DFT results

When an O atom (neighbours Ga at 1.86 Å (which has 4 O), In at 2.12 Å (5 O), In at 2.24 Å (6 O), In at 2.59 Å (6 O)) in amorphous In-Ga oxide (In:Ga = 1:1) (defect-free, quenched sample 2) is calculated with r2SCAN ΔSCF (remark: not checked against measurements; a learned potential made the glass), the XPS chemical shift ΔE_b of the O 1s level relative to its mean in the defect-free film is 0.13 eV.